Compound & Case & Theory & Remark & Result \\
\hline
Pca2_1 Hf0.5Zr0.5O2 (011) slab in vacuum (8 cation layers) & polar c axis, alternating Hf/Zr planes, 3 × (O → 2 F) per 37 Å² surface cell on each side & one-shot HSE06 on r2SCAN+rVV10 orbitals and geometries & not checked against measurements; the k-mesh can miss a band edge & electron affinity (from the bulk band edge, polarization's negative face) 4.39 eV \\
bare molybdenum (110) substrate & band of the rock of CH3 bonded to three Mo (the higher in wavenumber of 2 such; one mode per cell) at the reacting site after the step OMe* → O* + CH3* (earlier: OMe is adsorbed alone), simulation cell of 1.1 nm² & rev-vdW-DF2 & such values missed their lab check in r2SCAN+rVV10; the product may have lower forms & harmonic wavenumber 646 cm-1 \\